Formula & Symmetry & System & Method & Remark & Result \\
\hline
ScCaSb & P4/nmm, no. 129 & - & HSE06 & - & ΔE$_f$ -0.9 eV atom⁻¹ \\
AuAs & Imma, no. 74 & - & PBEsol & without LO-TO splitting & maximum zone-center phonon frequency (no LO-TO splitting) 250 cm⁻¹ \\
Mg2Cd3ZnSe6 & C222 & - & HSE06 & - & calculated direct band gap 2.240 eV \\
TaVC$_2$ & P4mm, no. 99 & - & MS2 & doubtful: it includes the strain energy of another functional's geometry & ΔE$_f$ -0.5 eV atom⁻¹ \\
ordered Mg$_{0.8}$Zn$_{0.2}$Te & R3m, no. 160 & - & r²SCAN & without LO-TO splitting & maximum zone-center phonon frequency (no LO-TO splitting) 287 cm⁻¹ \\
Ga$_2$SiSe & I-42d, no. 122 & +1% biaxial strain in the (100) plane, other dimensions held & HSE06 & - & calculated energy gap 1.7 eV \\
Ba2BeN2 & I4/mmm & - & AFQMC & - & crystal binding energy relative to isolated atoms 4.216 eV atom⁻¹ \\
ordered Mo$_{0.625}$W$_{0.375}$ & P4/mmm, no. 123 & - & PBEsol & - & atomic volume 15 Å³/atom \\
wurtz-stannite CdCu$_2$SiS$_4$ & - & +1.5% uniaxial strain along [010] & SevenNet-0 (machine-learned potential) & - & energy difference ΔE with respect to the unstrained lattice 0.810 meV per atom; σ (uniaxial, tension positive) 0.886 GPa \\
Al$_5$RuTi & P4/mmm, no. 123 & - & r²SCAN & - & ρ 4.205 g/cm^3; ⟨d$_{NN}$⟩ 2.575 angstrom; a 4.113 angstrom; lattice parameter c 6.625 angstrom; mean distance d$_{avg}$ of the 8 nearest atoms from the Ru site 2.474 angstrom \\
Ga$_6$HfSc & P4/mmm, no. 123 & - & HSE06 & - & ΔE$_f$ -0.5 eV atom⁻¹ \\
ScK$_2$SbTe$_3$S & Pm, no. 6 & -1.2% uniaxial strain along [001] & r²SCAN & - & calculated energy gap 1.7 eV \\